DFT results

Crystal; Space group; Case; Theory; Remark; ΔH_f [eV/atom]
MgZn2S2Se; P3m1; -; PET-OMAD-S+D3(BJ) (machine-learned potential); -; -0.97
RbBiO2; No. 15; -; DFT-PBE; -; -1.34
HfMoN2; No. 187; -; PET-OMat-S (machine-learned potential); -; -1.04
Al5InGa2N6As2; Imm2; -; DFT-PBEsol; -; -0.64
ZrPtS2Se2; No. 6; two-dimensional crystal, number of layers: 1; PBE+D3(BJ); -; -0.79
ordered Ta0.5Nb0.5P; No. 7; -; DFT-PBE; doubtful: it includes the strain energy of another functional's geometry; -1.01
ZrTi2N3; No. 71; -; DFT-PBE; -; -1.70
SnSeS; No. 1; -; PET-OMAD-S+D3(BJ) (machine-learned potential); -; -0.48